DFT results

| Crystal | System | Functional | Remark | C_Q(⁶⁷Zn) [MHz] | Quadrupole asymmetry parameter η |
|---|---|---|---|---|---|
| non-crystalline Ga-Zn oxide of metal composition Ga:Zn = 1:2 | Zn atom (bonded to 4 O; 3.61 Å from the defect) (the lower in coupling of 2 such) at an O vacancy holding two H (charge 0; as two H on metals; the missing O was bonded to 2 Ga and 1 Zn; nearest metals Zn at 1.7 Å, Ga at 2.3 Å, Ga at 2.3 Å, Zn at 3.4 Å and Ga at 3.4 Å) | r²SCAN | such values missed their lab check; a learned potential made the glass | -15.5 | 0.65 |
| amorphous oxide with a metal composition of In:Ga:Zn = 2:1:3 | Zn atom (bonded to 4 O at 1.89 to 2.20 Å), defect-free, quenched sample 4 | r²SCAN | such values missed their lab check; a learned potential made the glass | 28.6 | 0.89 |
| non-crystalline Ga-Zn oxide of metal composition Ga:Zn = 1:5 | Zn atom (bonded to 4 O; 3.93 Å from the defect) at interstitial H (charge -1; as a hydroxyl; nearest metals Zn at 2.5 Å, Zn at 2.5 Å, Zn at 2.6 Å, Zn at 2.6 Å and Zn at 2.9 Å) | r²SCAN | such values missed their lab check; a learned potential made the glass; it may ionize in a larger cell; metals trap two of the electrons, and in HSE06 such forms are almost never as stable as charge +1; includes a lasting rearrangement of the glass | -14.6 | 0.63 |